{"compound": "SScSeY", "space_group": "R3m, no. 160", "method": "r2SCAN", "heat of formation [eV atom⁻¹]": -2.03}
{"compound": "CsB4O6", "space_group": "P21/c", "method": "r2SCAN", "heat of formation [eV atom⁻¹]": -2.42}
{"compound": "HgW2Se2S2", "space_group": "Pm", "method": "r2SCAN", "heat of formation [eV atom⁻¹]": -0.64}
{"compound": "AgGa2Ti7", "space_group": "P4/mmm, no. 123", "method": "PBEsol", "heat of formation [eV atom⁻¹]": -0.29}